Computed values

formula & symmetry & case & method & remark & result \\
\hline
3C-SiC & F$\bar{4}$3m, no. 216 & bromine substitutional on carbon & DD-RSH-CAM & - & transition level above valence band (+3/+2) 1.48 eV; transition level below conduction band (+3/+2) 0.96 eV; transition level above valence band (+2/+1) 1.81 eV; transition level below conduction band (+2/+1) 0.64 eV \\
monoclinic HfO$_2$ & - & arsenic substitutional on oxygen, at the O site with 4 Hf neighbors (average distance 2.20 Å), spin moment 1 μB in the +4 charge state and 0 μB in the +3 charge state & HSE06 & it has rearranged away from the named sites; one charge is never the lowest (negative U); an unsure charge correction & transition level above valence band (+4/+3) 1.48 eV; transition level below conduction band (+4/+3) 4.24 eV \\
V_W–H_ad complex, free-standing 2H-WS$_2$ monolayer & - & - & HSE06 & such values missed their lab check & transition level above valence band (+1/0) 0.30 eV; transition level below conduction band (+1/0) 2.06 eV; transition level relative to the vacuum level (+1/0) -5.81 eV; transition level above valence band (0/-1) 1.32 eV; transition level below conduction band (0/-1) 1.04 eV; transition level relative to the vacuum level (0/-1) -4.79 eV \\
wurtzite GaN & P6$_3$mc, no. 186 & niobium substitutional on gallium & DD-RSH-CAM & less sure for a partly filled d or f shell & transition level above valence band (+2/+1) 2.74 eV; transition level below conduction band (+2/+1) 0.89 eV; transition level above valence band (+1/0) 3.39 eV; transition level below conduction band (+1/0) 0.24 eV \\
interstitial S atom located within the sheet of suspended single-layer Janus 2H-WSSe & - & - & HSE06 & the same atoms are lower as another defect; such values missed their lab check & transition level above valence band (0/-1) 2.42 eV; transition level below conduction band (0/-1) -0.18 eV; transition level relative to the vacuum level (0/-1) -3.39 eV; transition level above valence band (-1/-2) 2.56 eV; transition level below conduction band (-1/-2) -0.32 eV; transition level relative to the vacuum level (-1/-2) -3.26 eV \\
α-quartz SiO$_2$ & - & oxygen–silicon divacancy, N↑ − N↓ equivalent to 1 μB at q = -1 and 0 μB at q = -2 & r2SCAN & it has rearranged away from the named sites; this method missed its lab check & transition level above valence band (-1/-2) 3.05 eV; transition level below conduction band (-1/-2) 3.56 eV \\
C & Fd-3m & Si on C's site next to a vacancy of C, in its lowest form at each charge & HSE06 & - & transition level above valence band (0/-1) 1.43 eV; pressure coefficient of the transition level's height above the valence band (0/-1) -1 meV/GPa; pressure coefficient of the transition level's depth below the conduction band (0/-1) 6 meV/GPa \\
interstitial vanadium inside the layer in free-standing monolayer 2H-MoS2 & - & - & r²SCAN+rVV10 + SOC & the same atoms are lower as another defect; such values missed their lab check & transition level above valence band (+1/0) 0.29 eV; transition level below conduction band (+1/0) 1.44 eV; transition level relative to the vacuum level (+1/0) -5.84 eV; transition level above valence band (0/-1) 1.16 eV; transition level below conduction band (0/-1) 0.57 eV; transition level relative to the vacuum level (0/-1) -4.97 eV \\